Calculations on CuNiO2 (C2/m) with DFT (r2SCAN) yield an energy above the convex hull of competing phases of 21 meV per atom.